Calculated properties

crystal; symmetry; system; functional; remark; result
WSiC2; P3m1; neutral W vacancy (site 2 of 3), supercell of 48 atoms; PBE; doubtful: the cell isn't fully relaxed; DOS within ~0.4 eV of EF 0.364 states/eV per atom
ordered In0.5Ga0.5Te; P4/mmm; -; PBEsol; -; DOS within ~0.4 eV of EF 0.398 states/eV per atom
VCrCSi; R3m; Ta-on-vanadium substitution, 25% Ta-doped; rSCAN; -; "DOS within ~0.4 eV of EF 0.526 states/eV per atom; spin polarization ratio near the Fermi energy 10.19 %; total spin moment per cell 10.85 Bohr magnetons; max. atomic spin moment ms 2.637 Bohr magnetons"
Zr2CS MAX phase; P63/mmc; neutral S vacancy, 32-atom cell; PBEsol; -; DOS within ~0.4 eV of EF 0.270 states/eV per atom
rock salt YP; Fm-3m; Zr-on-Y substitution, 25% Zr-doped; LDA; -; DOS within ~0.4 eV of EF 0.221 states/eV per atom
Ga2AsBi; R3m; Sb substituting for As, 1 in 13; PBE+D3(BJ); -; DOS within ~0.4 eV of EF 0.110 states/eV per atom
Hg2AsI; R3m; neutral I vacancy, 28-atom cell; PBE; -; DOS within ~0.4 eV of EF 0.192 states/eV per atom
Hf2ZrBC2; P3m1; -; LDA; -; DOS within ~0.4 eV of EF 0.255 states/eV per atom
WOs2Al; Fm-3m; Ge-on-Al substitution, sublattice concentration 1/8; PBE; doubtful; DOS within ~0.4 eV of EF 0.599 states/eV per atom
TaW2MoSe8; P3m1; -; r2SCAN+rVV10; -; DOS within ~0.4 eV of EF 0.189 states/eV per atom
CsOs2O6; I41/amd; -; r²SCAN; -; DOS within ~0.4 eV of EF 0.628 states/eV per atom
CaIn2Si2; P4mm; La-on-Ca substitution, 16.7% La-doped; PBEsol; -; DOS within ~0.4 eV of EF 0.228 states/eV per atom
ordered Ga0.5Al1.5NAs; R3m; Si-on-N substitution (next to 3 Al and 1 Ga), sublattice concentration 1/8; PBEsol; -; DOS within ~0.4 eV of EF 0.143 states/eV per atom
Ti2SiGe; P-6m2; -; PBEsol; -; DOS within ~0.4 eV of EF 0.581 states/eV per atom
NiS; -; sheet; LDA; -; DOS within ~0.4 eV of EF 1.084 states/eV per atom
HfWO4; Cmmm; -; PBEsol; doubtful; DOS within ~0.4 eV of EF 0.598 states/eV per atom